Simulation summary

Calculations on hexagonal AgCN (P6mm, hexagonal) with DFT (r2SCAN) yield an electron effective mass of 0.35 electron masses.

Calculations on ScSb3Se4S2 (Pm) with r2SCAN+D3(BJ) yield an electron effective mass of 0.33 electron masses.